Simulation summary

With v2-sregTM, we obtain for NaIrS2 (space group P63/mmc) a hole effective mass (harmonic mean over directions) of 1.108 m₀.
With DFT (r2SCAN), we obtain for KGaGeSe3S (space group P1) a hole effective mass (harmonic mean over directions) of 1.804 m₀, a maximum zone-centre vibrational frequency of the computational cell of 373.2 cm⁻¹ and a KGaGeS4–KGaGeSe4 mixing energy (I-4 endmembers as reference) of 2.339 meV per atom.
Calculations on monoclinic Ca3S2BrCl (space group Cm) with DFT (LDA) (remark: doubtful) yield a hole effective mass (harmonic mean over directions) of 1.077 m₀.
With DFT (r2SCAN), we obtain for monoclinic ordered Sc0.25In0.5Al0.25N (space group P2/m) a hole effective mass (harmonic mean over directions) of 0.467 m₀, a modulus of rigidity (Hill average) of 123.4 GPa, an aggregate Young's modulus Y (VRH) of 309.3 GPa, a Poisson's ratio νH in the Hill approximation of 0.253 and a polycrystalline longitudinal sound velocity of 7.542 km s⁻¹.
With r2SCAN+D3(BJ), we obtain for monoclinic Zr3Se2SH3Cl3 (space group Cm) (remark: doubtful) a hole effective mass (harmonic mean over directions) of 0.760 m₀.
Calculations on monoclinic ThSe2Cl2 (space group C2/m) with rVV10 (remark: doubtful) yield a hole effective mass (harmonic mean over directions) of 1.008 m₀.
With DFT (r2SCAN), we obtain for ScGaAu2O6 (space group P2/m) a hole effective mass (harmonic mean over directions) of 2.639 m₀, a maximum zone-centre vibrational frequency of the computational cell of 794.9 cm⁻¹ and a ScAuO3–GaAuO3 mixing energy (Cmmm endmembers as reference) of 14.61 meV per atom.
With DFT (r2SCAN), we obtain for Ag3TlTiS4 (space group P-43m) a hole effective mass (harmonic mean over directions) of 0.746 m₀.
With DFT (r2SCAN), we obtain for monoclinic Li2AcGaSe3S (space group Cm) a hole effective mass (harmonic mean over directions) of 0.681 m₀.
With DFT (PBEsol), we obtain for rhombohedral ordered ScGe0.5Sn0.5O3 (space group R3) a hole effective mass (harmonic mean over directions) of 2.126 m₀, a modulus of rigidity (Hill average) of 51.10 GPa, an aggregate Young's modulus Y (VRH) of 138.1 GPa, a C11 of 249.2 GPa and a C12 of 162.4 GPa.
With r2SCAN+D4, we obtain for SrMgO2 (space group P3121) a hole effective mass (harmonic mean over directions) of 3.290 m₀.
With DFT (PBEsol), we obtain for triclinic Li2CaMgBrCl5 (space group P1) (remark: doubtful) a hole effective mass (harmonic mean over directions) of 1.818 m₀.
Calculations on BaCaAsBr (space group R-3m) with DFT (r2SCAN) (remark: doubtful: two programs disagree under PBEsol) yield a hole effective mass (harmonic mean over directions) of 8.604 m₀.
With DFT (LDA), we obtain for trigonal Hf2PtS4Se2 (space group P3m1) a hole effective mass (harmonic mean over directions) of 1.162 m₀.
Calculations on Ba2Sc2O5 (space group C2/m) with DFT (r2SCAN) (remark: doubtful: two programs disagree under PBEsol) yield a hole effective mass (harmonic mean over directions) of 2.349 m₀.
Calculations on rhombohedral PbHgZn2S4 (space group R3m) with PBEsol+U yield a hole effective mass (harmonic mean over directions) of 0.571 m₀.
Calculations on monoclinic ordered AlP0.4As0.6 (space group C2) with r2SCAN+D3(BJ)-ATM yield a hole effective mass (harmonic mean over directions) of 0.308 m₀.
Calculations on tetragonal AgCuZnSiSe4 (space group I-4) with DFT (PBEsol) (remark: doubtful: the gap is so narrow that the bands may be inverted) yield a hole effective mass (harmonic mean over directions) of 0.137 m₀.
Calculations on monoclinic ScVO4 (scandium vanadate) (space group P2/c) with r2SCAN+D3(BJ)-ATM yield a hole effective mass (harmonic mean over directions) of 1.439 m₀.
Calculations on Rb2TlKH4 (space group Cmmm) with DFT (r2SCAN) yield a hole effective mass (harmonic mean over directions) of 1.072 m₀.
With WC, we obtain for rhombohedral AgAlTe2 (silver aluminum telluride) (space group R-3m) (remark: doubtful: the gap is so narrow that the bands may be inverted) a hole effective mass (harmonic mean over directions) of 0.383 m₀.
With HSE06+D3(BJ), we obtain for monoclinic BiSbS2Te (space group P2/m) (remark: doubtful) a hole effective mass (harmonic mean over directions) of 0.403 m₀.
Calculations on monoclinic Sr6STeSe4 (space group C2/m) with SOGGA11 yield a hole effective mass (harmonic mean over directions) of 0.452 m₀.
Calculations on trigonal Mg3Cd2ZnTe6 (space group P3m1) with LMBJ yield a hole effective mass (harmonic mean over directions) of 0.503 m₀.
With r2SCAN+rVV10, we obtain for monoclinic CaAlSiN3 (CASN) (space group P21) a hole effective mass (harmonic mean over directions) of 1.695 m₀.
With DFT (PBEsol), we obtain for trigonal SrSnSeO6 (space group P312) (remark: doubtful) a hole effective mass (harmonic mean over directions) of 4.413 m₀.
With DFT (PBEsol), we obtain for rhombohedral Sr4OSe3 (space group R-3m) a hole effective mass (harmonic mean over directions) of 0.457 m₀, a modulus of rigidity (Hill average) of 24.56 GPa, an aggregate Young's modulus Y (VRH) of 63.55 GPa, a C11 of 73.88 GPa and a C12 of 44.93 GPa.
With r2SCAN+SOC, we obtain for tetragonal RbCd4P2As (space group P4/mmm) a hole effective mass (harmonic mean over directions) of 0.225 m₀.
Calculations on tetragonal Cs2MgSnTe4 (space group I-42m) with DFT (r2SCAN) yield a hole effective mass (harmonic mean over directions) of 0.601 m₀.
Calculations on tetragonal ordered In0.4Ga0.2Al0.4N (space group I-4m2) with OFR2 yield a hole effective mass (harmonic mean over directions) of 0.335 m₀.
With WC, we obtain for ReAlSn (space group I4mm) (remark: doubtful: the gap is so narrow that the bands may be inverted) a hole effective mass (harmonic mean over directions) of 0.634 m₀.
With DFT (LDA), we obtain for trigonal ordered In0.25Al0.75Sb0.25As0.75 (space group P3m1) a hole effective mass (harmonic mean over directions) of 0.200 m₀.